First-principles data

According to HISS, an O vacancy with added NH near the interface of SiO2 on Si(001) (model 2) (z = 0.8 Å into Si, with z = 0 at interface 1) (remark: one site in one model; not checked against measurements) has a passivation reaction energy (negative if exothermic) exchanging atoms with N2 molecules and H2 molecules (Fermi level at mid-gap of Si) of -1.68 eV and a passivation reaction energy (negative if exothermic) from NH3, releasing H2 (Fermi level at mid-gap of Si) of -0.45 eV.